* Ba8SiGeBr8 [P-1, #2]: WC (remark: doubtful: it includes the strain energy of another functional's geometry) energy of mixing from Ba4SiBr4 and Ba4GeBr4 in the C2/m structure 0.022 meV/atom